Computed values

At the r²SCAN level, the (100) surface of CrCoP [Pnma, orthorhombic] (outermost layer half a plane of Cr, subsurface Cr, Co and P) shows a work function of 3.76 eV.

At the r²SCAN level, the (101) surface of TbV4Fe8 [I4/mmm, tetragonal] (outermost layer Fe, subsurface TbV2Fe2) shows a work function of 4.04 eV.